{"formula": "gaseous Mo(C4H6)(CO)", "case": "name: (butadiene)(carbonyl)molybdenum", "xc": "r2SCAN-D4//ωB97X-D3(BJ)", "remark": "not checked against measurements; a ground state's spin is unsure", "IP_ad [eV]": 6.65, "EA (adiabatic) [eV]": 0.93, "vertical detachment energy of the anion [eV]": 0.91}
{"formula": "gaseous Cu(OH)(Me-amd)", "case": "name: (N,N'-dimethylacetamidinato)(hydroxo)copper", "xc": "B2GP-PLYP-D3(BJ)//ωB97X-D3(BJ)", "remark": "not checked against measurements; a ground state's spin is unsure", "IP_ad [eV]": 7.62}
{"formula": "gaseous GeClI3", "case": "name: chlorotriiodogermane", "xc": "B2GP-PLYP-D3(BJ)//ωB97X-D3(BJ)", "remark": "not checked against measurements", "IP_ad [eV]": 9.25, "EA (adiabatic) [eV]": 2.49}
{"formula": "gaseous GaCl3(PH3)", "case": "name: trichloro(phosphine)gallium", "xc": "ωB97M-V//ωB97X-D3(BJ)", "remark": "not checked against measurements; DFT may falsely share the charge between the ion's pieces", "first adiabatic ionization energy (cation fragmented but still loosely held together) [eV]": 9.78}
{"formula": "gaseous RhO3", "case": "name: rhodium trioxide", "xc": "CCSD(T)//ωB97X-D3(BJ)", "remark": "not checked against measurements; a ground state's spin is unsure", "IP_ad [eV]": 11.51}
{"formula": "gaseous NFBr2", "case": "name: dibromofluoroamine", "xc": "CCSD(T)//ωB97X-D3(BJ)", "remark": "not checked against measurements", "IP_ad [eV]": 9.90, "vertical electron affinity (VEA) [eV]": 1.05, "electron affinity (adiabatic, anion much stretched) [eV]": 2.33, "E(neutral) − E(anion) at the optimised anion geometry (strongly stretched) [eV]": 3.35}
{"formula": "gaseous ScCl", "case": "name: scandium monochloride", "xc": "r2SCAN-D4//ωB97X-D3(BJ)", "remark": "not checked against measurements; a ground state's spin is unsure", "IP_ad [eV]": 6.50, "vertical electron affinity (VEA) [eV]": 0.94, "EA (adiabatic) [eV]": 1.02}
{"formula": "gaseous VCl3(NHMe)", "case": "name: trichloro(methylamido)vanadium", "xc": "ωB97M-V//ωB97X-D3(BJ)", "remark": "not checked against measurements; the double hybrid and the other functionals disagree; the ion is at best metastable", "IP_ad [eV]": 8.79}
{"formula": "gaseous Ni(CO)(thf)", "case": "name: carbonyl(tetrahydrofuran)nickel", "xc": "ωB97M-V//ωB97X-D3(BJ)", "remark": "not checked against measurements", "IP_ad [eV]": 5.87}
{"formula": "gaseous NHEt", "case": "name: ethylaminyl radical", "xc": "ωB97M-V//ωB97X-D3(BJ)", "remark": "not checked against measurements", "adiabatic ionization energy (rearranged cation) [eV]": 5.29, "vertical electron affinity (VEA) [eV]": 0.37, "vertical detachment energy of the anion [eV]": 0.57}
{"formula": "gaseous AlF2Br", "case": "name: bromodifluoroaluminium", "xc": "r2SCAN-D4//ωB97X-D3(BJ)", "IP_ad [eV]": 11.27}
{"formula": "gaseous GaCl2(py)", "case": "name: dichloro(pyridine)gallium", "xc": "ωB97M-V//ωB97X-D3(BJ)", "remark": "not checked against measurements", "IP_ad [eV]": 6.02}
{"formula": "gaseous HfH2(SH)", "case": "name: dihydrido(sulfanyl)hafnium", "xc": "ωB97M-V//ωB97X-D3(BJ)", "remark": "not checked against measurements", "IP_ad [eV]": 7.12}
{"formula": "gaseous FeCl(CO)3", "case": "name: tricarbonylchloroiron", "xc": "ωB97M-V//ωB97X-D3(BJ)", "remark": "not checked against measurements; far from the other functionals; a ground state's spin is unsure", "IP_ad [eV]": 7.40}
{"formula": "gaseous GaMe2(NMe2)", "case": "name: (dimethylamido)dimethylgallium", "xc": "CCSD(T)//ωB97X-D3(BJ)", "remark": "not checked against measurements", "IP_ad [eV]": 7.57}
{"formula": "gaseous GaCl2(NHtBu)", "case": "name: (tert-butylamido)dichlorogallium", "xc": "ωB97M-V//ωB97X-D3(BJ)", "remark": "not checked against measurements; the ion is at best metastable", "IP_ad [eV]": 8.65}
{"formula": "gaseous GeF2", "case": "name: difluorogermylene", "xc": "B2GP-PLYP-D3(BJ)//ωB97X-D3(BJ)", "remark": "not checked against measurements", "IP_ad [eV]": 11.50, "vertical electron affinity (VEA) [eV]": 0.55, "EA (adiabatic) [eV]": 0.72, "vertical detachment energy of the anion [eV]": 0.88}
{"formula": "gaseous OF2", "case": "name: oxygen difluoride", "xc": "CCSD(T)//ωB97X-D3(BJ)", "IP_ad [eV]": 13.08}
{"formula": "gaseous FeOCl", "case": "name: chlorooxoiron", "xc": "ωB97M-V//ωB97X-D3(BJ)", "remark": "not checked against measurements; the double hybrid and the other functionals disagree; a ground state's spin is unsure", "IP_ad [eV]": 10.50}
{"formula": "gaseous FeCpMe(CO)", "case": "name: carbonyl(cyclopentadienyl)(methyl)iron", "xc": "PBE0-D3(BJ)//ωB97X-D3(BJ)", "remark": "not checked against measurements; a ground state's spin is unsure", "IP_ad [eV]": 7.07}
{"formula": "gaseous RuCp2", "case": "name: bis(cyclopentadienyl)ruthenium", "xc": "PBE0-D3(BJ)//ωB97X-D3(BJ)", "remark": "not checked against measurements", "IP_ad [eV]": 7.13}
{"formula": "gaseous CuBr2", "case": "name: copper dibromide", "xc": "B2GP-PLYP-D3(BJ)//ωB97X-D3(BJ)", "remark": "not checked against measurements; the double hybrid and the other functionals disagree; a ground state's spin is unsure", "IP_ad [eV]": 9.31}
{"formula": "gaseous SiHFCl", "case": "name: chlorofluorosilyl radical", "xc": "CCSD(T)//ωB97X-D3(BJ)", "IP_ad [eV]": 8.01, "EA (adiabatic) [eV]": 2.06}
{"formula": "gaseous SbF5", "case": "name: antimony pentafluoride", "xc": "ωB97M-V//ωB97X-D3(BJ)", "remark": "not checked against measurements", "IP_ad [eV]": 13.83, "EA (adiabatic) [eV]": 3.26, "vertical detachment energy of the anion [eV]": 4.69}